Computed values

compound; space group; case; functional; remark; result
ScVAl₂; Pmmm; -; RPBE; -; "D(E) averaged from about 0.2 eV below to about 0.2 eV above E_F 0.819 states/eV per atom; average band velocity magnitude at E_F 2.766 10⁵ m/s"
rock-salt InN; Fm-3m; (110) surface, 21.4 Å film; GGA-PBEsol; -; D(E) averaged from about 0.2 eV below to about 0.2 eV above E_F 0.092 states/eV per atom
Ir₄ZnAlB₄; C2/m; (110) slab, 5.7 Å thick film; GGA-PBE; -; D(E) averaged from about 0.2 eV below to about 0.2 eV above E_F 0.571 states/eV per atom
LaSbTe; P4/nmm; (001) slab, 9.4 Å thick film; GGA-PBEsol; doubtful; D(E) averaged from about 0.2 eV below to about 0.2 eV above E_F 0.148 states/eV per atom
NiAl; -; slab model of the (110) surface, thickness of about 14 Å, with substitution of the outermost Al by Ge; vdW-DF-C09; -; D(E) averaged from about 0.2 eV below to about 0.2 eV above E_F 0.431 states/eV per atom
Al₃Co; Pm-3m; (111) slab, 8.6 Å thick film; LDA; -; D(E) averaged from about 0.2 eV below to about 0.2 eV above E_F 0.544 states/eV per atom
2H-Ag; -; -; r²SCAN; -; D(E) averaged from about 0.2 eV below to about 0.2 eV above E_F 0.279 states/eV per atom
CaGe; Cmcm; (001) surface, 3.9 Å film; GGA-PBE; -; D(E) averaged from about 0.2 eV below to about 0.2 eV above E_F 1.112 states/eV per atom